According to LDA (CP2K, unrelaxed, minimal basis), the S-doped Mo Σ5(310) GB (loose-site substitution, 3× cell) has a specific resistance of 0.5786 fΩ m².

At the LDA (SIESTA, unrelaxed, basis: double-ζ polarised, transmission mesh ang: 100) level, a (10-11) grain boundary in Ru with S for its roomy atom shows a specific resistance of 0.6193 fΩ m².

At the LDA (CP2K, on a learned potential's structure) level, Ru (10-14) GB structure 2 with vacancies V_Ru (loose site) + V_Ru (tight site) shows a specific resistance of 0.6917 fΩ m².

At the LDA (CP2K, on a learned potential's structure) level, a Σ13(134) grain boundary in Ir with substitutional Cl at the loose site shows a specific resistance of 0.8293 fΩ m².